Formula  Theory  Shortest adsorbate-to-substrate Ta–N bond distance [Å]  d_min(Ta_ads-Ta_surf) [Å]  Shortest adsorbate-to-substrate H–Ta bond distance [Å]  Longest Ta-C bond length in the adsorbate [Å]  r_max(C–C), adsorbate-internal bonds [Å]  Longest Ta-H bond length in the adsorbate [Å]
TaH3Cp adsorbed on N-terminated ε-TaN(10-11)  rev-vdW-DF2  2.13  2.90  1.95  2.43  1.43  1.97